Simulation summary

According to HSE06 on r2SCAN geometries, an In atom (bonded to 5 O at 2.03 to 2.26 Å) in non-crystalline In–Ga–Zn oxide with [In]:[Ga]:[Zn] = 2:2:1 (defect-free, quenched sample 1) (remark: such values missed their lab check, which had only other elements; a learned potential made the glass) has a QCC C_Q for In-115 of -171 MHz.

At the DLPNO-CCSD(T)/CBS//B3LYP-D4 plus ωB97M-V/SMD solvation level, the Si–O bond-breaking reaction of the SiO₂ model cluster Si(OH)₂F-OSiH₃ with HF and HCl in water (3 further explicit waters, etchant at 1 mol/L, its parts already together, associative path) (remark: this method missed its lab check; the change with temperature is unreliable) shows a log10 of the per-bond transition state theory rate in s⁻¹ at 80 °C with 1 M preformed etchant complex of 4.0.

According to B2GP-PLYP-D3(BJ)//ωB97X-D3(BJ), the gas-phase ion-pair formation e⁻ + GaMe2(dmae) → GaMe2⁻ + dmae⁺ (rearranged) + e⁻ (dmae: 2-dimethylaminoethoxo) (remark: not checked against measurements) has a thermodynamic threshold energy at 0 K of 8.71 eV.

At the r²SCAN level, W on the Ti site at the (011) twin boundary in C54 TiSi₂ (substituting on the most compressed Ti site, one solute atom per 1.13 nm², with a the shortest axis and c the longest) (remark: not checked against measurements) shows an energy change on moving the solute from a substitutional site in bulk TiSi₂ to the segregation site of 0.09 eV.

At the ωB97X-D3(BJ) level, an intermediate of the gas-phase reaction MoO2Br2 + SiH3OSiOSiH3 → MoO2(SiBr(OSiH3)2)Br (singlet, with both the old and the new bonds; second reactant: a molecular model of a twofold Si, which is a silylene; surface modeled: silica) shows a ΔS with respect to the free reactants at 298 K and 1 bar of -184.9 J/(mol K) and a Hirshfeld charge of the first reactant fragment of -0.18 e.

According to r2SCAN ΔSCF, Mg on Si's site next to Mg on Si's site in α-quartz SiO2 (P3221) (charge -2, atom: O with 1 O at 1.50 Å and 2 Mg at 1.99 to 2.03 Å, 1.7 Å from the defect) (remark: such values missed their lab check; less sure, as charge may have moved towards the hole) has an O 1s core-level binding energy shift from the defect-free crystal of -1.79 eV and a core-hole screening component of the oxygen 1s XPS chemical shift vs. the defect-free crystal of -0.60 eV.

At the r2SCAN + spin-orbit coupling + Boltzmann transport with a constant mean free path level, hexagonal Mo₅Ge₃C (No. 193) (r2SCAN structure) (remark: the same calculation in r2SCAN missed its lab check; so anisotropic that a polycrystal's value can lie far from the mean) shows a single-band carrier concentration at 295 K from the absolute value of the mean RH of 3.25 ×10²² cm⁻³ and a ratio of Hall mobility to mean free path (in nm) at 295 K of 1.23 cm²/(V s).

At the r2SCAN+rVV10 level, CaTiO₃ crystallized in a perovskite lattice ((001) film at +2% biaxial strain, space group Pmn21, pseudocubic axes a ≤ b) (remark: this method missed its lab check; the cell is polar, so this may be a frozen ferroelectric's response; r2SCAN+rVV10 missed a lab check of how strain shifts anatase's soft mode) shows an ω_soft (E ∥ a) of 124 1/cm, a soft-mode frequency along the b axis of 124 1/cm, an ω_soft (E ∥ c) of 147 1/cm, an a-axis soft-mode contribution normalized to the a-axis ionic dielectric constant of 0.11, a relative contribution of the soft mode to the lattice dielectric constant along b of 0.11 and a soft-mode share of the c-axis lattice permittivity of 0.18.

At the ωB97M-V/SMD//B3LYP-D4 level, the intermediate in the aqueous cleavage of the Si-O bond of Si(OSiH3)3-OH (a cluster model of SiO2) by F⁻ (3 further explicit waters, etchant at 1 mol/L, associative path; at this point: adduct) shows a Si–O(leaving group) Wiberg bond index of 0.69, a net atomic charge of the silicon centre from intrinsic atomic orbitals of 1.89 e, an IAO charge q(O) of the leaving atom of -0.88 e and a Wiberg bond index of the newly formed Si–F bond of 0.44.

According to a collision-limit estimate on r2SCAN-D4//PBE0-D3(BJ), the gas-phase reaction WCl5(NMe2) → WCl5 + NMe2 (remark: not checked against measurements; spin-orbit coupling is treated only roughly) has an upper limit of log10 k∞ (k∞ in s⁻¹) at 200 °C of -3.9, an upper limit of log10 k∞ (k∞ in s⁻¹) at 300 °C of 0.1 and an upper limit of log10 k∞ (k∞ in s⁻¹) at 400 °C of 2.9.

At the RPBE on rescaled rev-vdW-DF2 geometries level, interstitial F in the subsurface of Al/Co-terminated CoAl(110) (1.5 F atoms/nm², most stable site up to 2.15 Å deep) (remark: the same calculation in rev-vdW-DF2 missed its lab check on pure metals) shows an energy of absorption per F atom from HF gas, releasing ½ H₂ gas (negative for exothermic uptake) of 3.50 eV and a ΔE relative to on-surface F of 4.14 eV.

At the scalar-relativistic ωB97M-V level, a neutral Ru atom interacting with a neutral Ba atom in vacuum (lowest electronic state found, spin-unrestricted) (remark: unlike r2SCAN's) shows a N↑ − N↓ at 0.7 Å separation of 2.

At the PBEsol + Boltzmann transport with electron-phonon scattering level, LaNi2Si (R-3m) (remark: the same calculation in r2SCAN missed its lab check) shows an electrical resistivity due to phonon scattering at 295 K, current along a of 14.2 μΩ·cm, a phonon-limited electrical resistivity along c at 295 K of 46.8 μΩ·cm, a phonon-limited electrical resistivity at 295 K from the direction-averaged conductivity of 18.4 μΩ·cm and an electron mean free path at 295 K, ρλ/ρph of 5.61 nm.

According to ωB97M-V//ωB97X-D3(BJ), the gas-phase abstraction reaction of H atoms with AlH(CH₃)₂ to give Al(CH₃)₂ and H₂ (remark: this method missed its lab check on activation energies) has a ΔH‡(298 K) relative to separated reactants on the doublet surface of -36.5 kJ mol⁻¹.

At the HSE06 level, wurtzite ZnO alloyed with Li and Al at 4.17% and 4.17% of the cation sites, respectively (stress-free, one quasi-random Zn44Li2Al2O48 cell, single domain) (remark: not checked against measurements) shows a piezoelectric modulus e33 of 1.14 C/m2, a piezoelectric modulus e31 of -0.56 C/m2, a piezoelectric modulus e15 of -0.42 C/m2 and an e31,f of -1.09 C/m2.

At the optB88-vdW//r2SCAN+rVV10 level, GeH4 adsorbed on amorphous Si₂N₂O slab bearing NH₂ (1.7 nm⁻²), OH (3.4 nm⁻²) and NH (3.4 nm⁻²) (1.18 nm² cell) (remark: not checked against measurements; one patch of a glass that a learned potential made; the slab has a lower form) shows a molecular adsorption energy (negative if bound) of -0.34 eV.

According to r²SCAN, an O vacancy near the interface of amorphous HfO2 on amorphous Al2O3 (0.3 Å into the amorphous Al2O3 from interface 2, at a site bonded to 1 Al + 2 Hf, Fermi level at the VBM of amorphous HfO2, against O2 molecules) (remark: one site in one model; the defect moves or rebonds away from this site; not converged with the cell's size; a lower structure may be missing; not checked against measurements) has a formation energy for a defect charge of +2 of -1.53 eV.

At the r2SCAN molecular dynamics level, a lattice Si atom given an initial recoil energy in Si₃N₄ (trisilicon tetranitride) (β-Si3N4 structure, bonded to 4 N, 182-atom cell at 0 K, kicked along [0.23 0.03 -0.26 1], 60° from pointing at a bonded neighbour, on a line that passes 1.2 Å from the N atom 3.4 Å ahead) (remark: not checked against measurements; run without spin, though a magnetic state lies lower) shows a total formation energy of the relaxed defects left by a recoil of 35.7 eV of 14.77 eV.

According to HSE06, polar orthorhombic HfO₂ (space group 29) with cation-site Sc at 18.8% and compensating O vacancies on 4.69% of the O sublattice (stress-free, one quasi-random Hf26Sc6O61 cell, single domain, axis 1 the long one and 3 along the polarization as counted from fluorite) (remark: not checked against measurements; the polar phase is strongly distorted; a more distorted form of the stress-free polar phase is lower; functionals disagree widely) has a piezoelectric modulus e33 of 0.26 C/m2.

At the CCSD(T)//ωB97X-D3(BJ) level, the gas-phase dissociative electron attachment e⁻ + ZnEt(NCO) → ZnEt⁻ + NCO (remark: not checked against measurements) shows a thermodynamic threshold energy at 0 K of 3.89 eV.

At the ωB97M-V//ωB97X-D3(BJ) level, gaseous Ti(OEt)2 (name: diethoxotitanium) (remark: not checked against measurements) shows a vertical ionization energy of 6.44 eV, an adiabatic ionization potential of 6.23 eV, a vertical first electron affinity of 0.52 eV, an adiabatic electron affinity Eea of 0.61 eV and a vertical photodetachment energy of the anion of 0.61 eV.

According to rev-vdW-DF2, the dissociation of adsorbed Al(C₂H₅)(CH₃O) into adsorbed Al(CH₃O) and C₂H₅ on the Al-terminated Al₃Ta(110) surface (remark: this method missed its lab check) has an ETS − EIS, with the adsorbed reactant as initial state of 0.98 eV.

At the ωB97X-D3(BJ) level, the transition state of the gas-phase silylation Ti(N(CH3)2)3Cp + Si2H6 → Ti(N(CH3)2)2(SiH3)Cp + SiH3N(CH3)2 (singlet path) shows an imaginary frequency ν‡ (absolute value) of 173 1/cm, a length of the additional Ti-Si bond between the two reactants of 3.04 Å, a Ti-Si Mayer bond order (extra bond between the reactants) of 0.19 and a Hirshfeld charge of the first reactant fragment of 0.22 e.

At the HSE06 level, N on O's site in monoclinic HfO2 (P21/c) (charge +2, spin 1/2, on the O site with 3 Hf at a mean 2.08 Å, about C1 symmetry, nucleus: O with 3 Hf at 2.05 to 2.11 Å, 2.71 Å from the atom with the most spin) shows a local p-channel spin population (PAW-sphere projection) of 0.023 electrons.

According to LC-ωPBE-D3(BJ)/SMD//B3LYP-D4, the aqueous-phase reaction of water with SiH(OH)₂–OSiH₃ (hydrogen silsesquioxane cluster model) that breaks the Si–O bond (3 further explicit waters, in pure water, associative path) (remark: this method missed its lab check; the change with temperature is unreliable) has a log₁₀(k_TST/s⁻¹) per bond (pure H₂O, 80 °C) of -0.6 and a log₁₀(k_TST/s⁻¹) per bond (pure H₂O, 160 °C) of 0.2.

At the r²SCAN level, a free-standing 0.39 nm thick (100) film of Ir (Fm-3m) (2 atomic layers) (remark: the relaxation wasn't fully converged; magnetic here, unlike the bulk, perhaps spuriously) shows a geometry-optimised interlayer separation (layers 1 and 2 from the top) of 1.738 Å.

According to ωB97X-D3(BJ), gaseous AcOnBu (name: butyl acetate) has a minimum Hirshfeld charge on a single CH₃ group of 0.01 e, a highest q_Hirshfeld among the CH₃ groups of 0.08 e, a minimum Hirshfeld charge on a single CH₂ group of 0.00 e, a highest q_Hirshfeld among the CH₂ groups of 0.11 e, a minimum Hirshfeld atomic charge q(O) of -0.29 e and a maximum O partial atomic charge (Hirshfeld) of -0.13 e.

According to LAK + Boltzmann transport with a constant mean free path, tetragonal SrPdSn₃ (No. 107) (r2SCAN structure) (remark: the same calculation in r2SCAN missed its lab check; a component's sign depends on the scattering that is assumed) has an ordinary low-field Hall coefficient RH for B ∥ a at 295 K (negative for electrons) of -0.093 ×10⁻¹⁰ m³/C, a low-field ordinary Hall coeff. (295 K, B ∥ c, n-type negative) of 4.17 ×10⁻¹⁰ m³/C and an ordinary RH at 295 K (low-field limit, directional average, negative if electron-like) of 1.33 ×10⁻¹⁰ m³/C.

According to PBEsol, polar orthorhombic (Pca21) ZrO2 with Y on 6.25% of the cation sites and Ta on 6.25% of the cation sites ((001) film at -2% biaxial strain, one quasi-random Zr28Y2Ta2O64 cell, uniform polarization reversal with oxygen crossing the cation planes, through Pbcm) (remark: not checked against measurements) has an activation barrier for ferroelectric switching of 119.9 meV per formula unit, an energy of the polarization-reversed state with respect to the starting state, for a fixed dopant arrangement of -0.4 meV per formula unit and a half of the polarisation reversal 2P_s along the c-axis of 65.3 μC cm⁻².

At the r2SCAN + T-matrix and Boltzmann transport level, N_Si in Si (elemental silicon) (charge +1, no free-carrier scattering) (remark: this method missed its lab check on dopants that give free carriers) shows a lattice thermal conductivity (LTC) with 1 × 10^17 defects/cm^3 at T = 300 K of 165 W/mK, a kL (300 K, defect conc. 1e18 cm⁻³) of 164 W/mK, a lattice thermal conductivity κl (300 K, 1e19 defects/cm³) of 157 W/mK, a kph (300 K, defect conc. 1e20 cm⁻³) of 123 W/mK and a lattice thermal conductivity κL (300 K, 1e21 defects/cm³) of 71.2 W/mK.

At the HSE06 ΔSCF on r2SCAN+rVV10 geometries level, an F atom (bonded to Mg of the surface) of reacted CF2 (split into CO (with O from the slab, on Mg) and 2 × F (on Mg)) on bare MgO(100) (coverage 0.71 per nm²) (remark: its lab check passed, but had no case like this; other products may be lower) shows a F 1s core ionization energy (relative to the vacuum level of the surface with no adsorbate, calibrated using one experimental peak) of 686.72 eV.

According to ωB97M-V/SMD//B3LYP-D4, the aqueous cleavage of the Si-Ge bond of SiF3-GeH3 (a cluster model of SiGe) by F⁻ (3 further explicit waters, etchant at 1 mol/L, associative path) (remark: this method missed its lab check) has an electronic energy of the fourth transition state relative to the separated reactants (2 H transfers) of -51.5 kJ/mol and an electronic energy of the product complex relative to the isolated reactants of -183.9 kJ mol⁻¹.